First-principles data

ωB97M-V/SMD//B3LYP-D4 gives the aqueous cleavage of the Si-Ge bond of Si(OH)3-Ge(GeH3)3 (a cluster model of SiGe) by HF (3 further explicit waters, etchant at 1 mol/L, associative path) (remark: this method missed its lab check) a reactant-complex free energy at 25 °C, referenced to the free reactants of 12.1 kJ/mol, a Gibbs free energy of the first transition state (Si-F bond formation and 2 H transfers) relative to the separated reactants at 25 °C of 48.3 kJ/mol, a G_rel of the 1st intermediate (adduct, T = 25 °C, referenced to separated reactants) of 43.8 kJ/mol, a relative free energy of TS2 at 25 °C (Si-Ge cleavage, separated reactants taken as zero) of 45.6 kJ/mol, a ΔG of the second intermediate vs. separated reactants (bond broken, new group bound to the center, 25 °C) of 23.7 kJ/mol and a ΔG(separated reactants → H-transfer TS3) at 25 °C of 23.7 kJ/mol.
r2SCAN with semicore states gives an In atom (bonded to 6 O at 2.11 to 2.29 Å) in amorphous indium gallium oxide with an atomic In:Ga ratio of 2:1 (no defects, quench #3) (remark: such values missed their lab check, which had only other elements; a learned potential made the glass) a ¹¹⁵In NMR quadrupolar coupling parameter C_Q of 149 MHz.
ωB97M-V/SMD//B3LYP-D4 predicts that the fifth transition state in the aqueous cleavage of the Ge-O bond of Ge(OH)F2-OGe(OH)3 (a cluster model of GeO2) by HF2⁻ (3 further explicit waters, etchant at 1 mol/L, associative path; at this point: H transfer) has a Wiberg bond order (WBO) of the germanium–oxygen bond to the leaving group of 0.46, a central Ge atomic charge (IAO) of 1.82 e and a partial charge on the leaving oxygen from intrinsic atomic orbital analysis of -0.86 e.
hybrid DFT (HSE06) predicts that a Zr atom (bonded to 5 O at 1.93 to 2.17 Å; 2.0 Å from the defect's centre; 1.4 Å into the amorphous ZrO2 from the interface) at an O vacancy (charge +2; 0.3 Å into the amorphous ZrO2 from the interface) in a stack of amorphous SiO2 with an amorphous ZrO2 overlayer (remark: one small model of the interface; includes a wider rearrangement of the stack; atoms move off their sites) has a zirconium partial atomic charge (IAO scheme, ground state) of 1.61 e.
HSE06+D3(BJ)//r2SCAN+rVV10 predicts that the Ni_6 cluster on α-cristobalite SiO2(101) (2.4 OSiMe3/nm², 2.4 OH/nm²) (lowest total energy among the structures sampled, no cluster-surface reaction) (remark: the same calculation in r2SCAN+rVV10 missed its lab check; may include a change of the surface itself; an atom lies within the surface; includes the cost of raising sunken adatoms to the surface; rests on an intact structure that is metastable against reacting with the surface; the program warned about an electronic state) has an Eb = [n E_adatom/slab − E_cluster/slab − (n − 1) E_slab]/n of 1.06 eV.
r2SCAN molecular dynamics gives the recoil ejection of Al(OH) from the surface of hydroxylated α-Al2O3(1-102), with 4.1 terminal OH and 4.1 bridging OH per nm² (individual trajectory after a 20.88 eV surface-normal kick toward the vacuum on Al(OH) as a whole, linked to the slab by 5 Al–O bonds, its Al located 2.26 Å below the uppermost atom, 1.22 nm² cell at 0 K) an atomic-sphere magnetic moment of the Al(OH) group at t = 5.63 fs of 0.00 Bohr magnetons, an atomic-sphere magnetic moment of the Al(OH) group at t = 11.48 fs of 0.00 Bohr magnetons, an atomic-sphere magnetic moment of the Al(OH) group at t = 17.89 fs of 0.00 Bohr magnetons, an atomic-sphere magnetic moment of the Al(OH) group at t = 25.24 fs of 0.00 Bohr magnetons, an atomic-sphere magnetic moment of the Al(OH) group at t = 32.32 fs of 0.00 Bohr magnetons and an atomic-sphere magnetic moment of the Al(OH) group at t = 42.82 fs of 0.32 Bohr magnetons.
harmonic transition-state theory on rev-vdW-DF2 predicts that the reaction TaCp(NH)* + H* → Ta(NH)* + CpH* on N-terminated ε-TaN(10-11) (remark: this method missed its lab check on barriers; the saddle has no imaginary mode on a rigid slab; the surface itself rearranges; the saddle is only one stage's, and another may be higher; DFT didn't follow the whole path; the saddle is mainly another motion than the bond's breaking) has a log10 of the forward rate constant in site⁻¹ s⁻¹ at 200 °C and unit coverages of -28.3, a log10 of the forward rate constant in site⁻¹ s⁻¹ at 300 °C and unit coverages of -21.1, a log10 of the forward rate constant in site⁻¹ s⁻¹ at 400 °C and unit coverages of -16.1 and a log10 of the site-normalized backward rate constant in s⁻¹ at unit coverages, 300 °C of -6.9.
r2SCAN ΔSCF on HSE06 geometries predicts that an added P atom (bonded to 3 O at 1.60 to 1.64 Å; 5.1 Å into the amorphous GeO2 from the interface) at a Ge dangling bond (backed by three O) with P in place of the Ge (charge 0; 5.1 Å into the amorphous GeO2 from the interface) in a stack of crystalline Ge(001) with a nitrided GeO2 overlayer (remark: atoms' shifts narrowly missed their lab check; one small model of the interface) has a P 2p3/2 peak position in binding energy (zero at the Ge VBM, one-point experimental calibration) of 132.10 eV.
harmonic transition-state theory on rev-vdW-DF2 gives the elementary step HI_ad → H_ad + I_ad on the Ru(0001) surface in the presence of 6.9 coadsorbed CH3 per nm² (supercell area of 1.02 nm²) (remark: this method missed its lab check on clean surfaces' barriers; the saddle has no imaginary mode on a rigid slab; any barrier to entering the layer is left out; the saddle is mainly another motion than the bond's breaking) a log10 of the reactive sticking coefficient at 300 °C, neglecting site blocking by the layer of -3.5.
harmonic transition-state theory on optB88-vdW//rev-vdW-DF2 gives N2H4* → 2 NH2* on N(CH3)2-precovered Mo(321) (3.6 N(CH3)2/nm²) (supercell area of 1.11 nm²) (remark: the same calculation in rev-vdW-DF2 missed its lab check on clean surfaces' barriers; any barrier to entering the layer is left out) a log10 of the reactive sticking coefficient at 300 °C, neglecting site blocking by the layer of 0.0.
LAK on r2SCAN geometries predicts that a Zn atom (bonded to 4 O at 1.92 to 2.08 Å) (the higher in coupling of 2 such) in amorphous indium zinc oxide with an atomic In:Zn ratio of 1:2 (no defects, quench #3) (remark: such values missed their lab check; a learned potential made the glass) has a C_Q(⁶⁷Zn) of 44.3 MHz.
DFT (r2SCAN) gives a Ga atom (bonded to 4 O; 2.89 Å from the defect) at an O vacancy holding one H (charge +1; as H on metal; the missing O was bonded to 1 In and 2 Ga; nearest metals Ga at 1.7 Å, In at 2.7 Å, Ga at 2.9 Å, Ga at 3.0 Å and Zn at 3.1 Å) in amorphous indium gallium zinc oxide with an atomic ratio of In:Ga:Zn = 1:2:1 (remark: such values missed their lab check; a learned potential made the glass) a NQCC C_Q for Ga-71 of 35.8 MHz and an EFG asymmetry parameter η of 0.47.
r2SCAN with semicore states predicts that an O atom (bonded to 3 Ga at 1.80 to 1.89 Å) in amorphous indium gallium oxide with an atomic In:Ga ratio of 1:5 (no defects, quench #8) (remark: such values missed their lab check; a learned potential made the glass) has a NQCC C_Q for ¹⁷O of 4.66 MHz.
DFT (r2SCAN) predicts that an O atom (bonded to 1 Ga and 2 Zn; 2.98 Å from the defect) at interstitial H (charge -1; as H on metal; nearest metals Ga at 1.6 Å, Zn at 1.8 Å, Zn at 3.0 Å, Ga at 3.4 Å and Ga at 3.4 Å) in amorphous gallium zinc oxide with an atomic Ga:Zn ratio of 2:1 (remark: not checked against measurements; a learned potential made the glass; usually not the lowest form at this charge; without the cell's charged background, about 0.2 eV higher per unit of positive charge; with the core hole its sign may differ) has an initial-state O 1s core-level binding energy shift relative to the O average in the defect-free film of -0.65 eV and an initial-state ΔBE(O 1s) vs. the same atom without the defect of -0.23 eV.
transition-state theory with Eckart tunneling on PBE0-D3(BJ)//ωB97X-D3(BJ) gives the gas-phase reaction Mo(cyclo[CH2CHCHCHCHCHCH])(CO)2 + Si(OH)(CH3)(OSiH3)2 → MoH(cyclo[CH2CHCHCHCHCHCH])(OSi(CH3)(OSiH3)2)(CO)2 (second reactant: a molecular model of a silanol beside a methyl; surface modeled: a low-k organosilicate) (remark: not checked against measurements) a log₁₀[k∞(100 °C)/(cm³ molec⁻¹ s⁻¹)] of -15.8, a log₁₀[k∞(200 °C)/(cm³ molec⁻¹ s⁻¹)] of -16.0, a log₁₀[k∞(300 °C)/(cm³ molec⁻¹ s⁻¹)] of -16.2 and a log₁₀[k∞(400 °C)/(cm³ molec⁻¹ s⁻¹)] of -16.3.
transition-state theory with Eckart tunneling on r2SCAN-D4//ωB97X-D3(BJ) gives the gas-phase protolysis SnCl4 + (CH3)3CNH2 → Sn((CH3)3CNH)Cl3 + HCl (remark: the same calculation in ωB97M-V missed its lab check on rates) a log₁₀[k∞(100 °C)/(cm³ molec⁻¹ s⁻¹)] of -18.8, a log₁₀[k∞(200 °C)/(cm³ molec⁻¹ s⁻¹)] of -17.9, a log₁₀[k∞(300 °C)/(cm³ molec⁻¹ s⁻¹)] of -17.4 and a log₁₀[k∞(400 °C)/(cm³ molec⁻¹ s⁻¹)] of -17.0.